Simulation summary

Calculations on YMn3C in Pm-3m, #221 with r2SCAN meta-GGA yield a D_calc of 6.05 g cm⁻³, a crystal binding energy relative to isolated atoms of 4.24 eV/atom and a Fermi-level density of states of 0.727 per eV per atom.
Calculations on MgW2CoP4 in P3m1, #156 with r²SCAN+rVV10 yield a D_calc of 8.22 g cm⁻³, an energy relative to competing phases of 79 meV atom⁻¹, a crystal binding energy relative to isolated atoms of 5.20 eV/atom and a Fermi-level density of states of 0.31 per eV per atom.